r2SCAN predicts that Os2Y (Fd-3m) has a density of 14.51 g/cc, a cohesive energy per atom of 7.07 eV/atom and an electronic DOS g(EF) of 1.046 per eV per atom. r²SCAN+rVV10 predicts that BrF4Rb (I4/mcm) has a density of 3.53 g/cc, a formation energy with respect to competing phases of -61 meV/atom and a cohesive energy per atom of 2.75 eV/atom. r2SCAN gives SmMo2Si2C (P4/mmm) a density of 7.17 g/cc, a formation energy with respect to competing phases of 22 meV/atom and an electronic DOS g(EF) of 0.46 per eV per atom. r²SCAN+rVV10 predicts that AuLi2Sb (F-43m) has a density of 7.96 g/cc, a formation energy with respect to competing phases of 1 meV/atom, a cohesive energy per atom of 3.02 eV/atom and an electronic DOS g(EF) of 0.05 per eV per atom.